DFT results

* underdense amorphous InGaZnO₄ of density 5.24 g/cm³, O atom (bonded to 1 In, 1 Ga and 1 Zn at 1.86 to 2.21 Å), defect-free, quenched sample 5: HSE06 on r2SCAN geometries (remark: such values missed their lab check; a learned potential made the glass) quadrupole coupling C_Q of ¹⁷O 5.52 MHz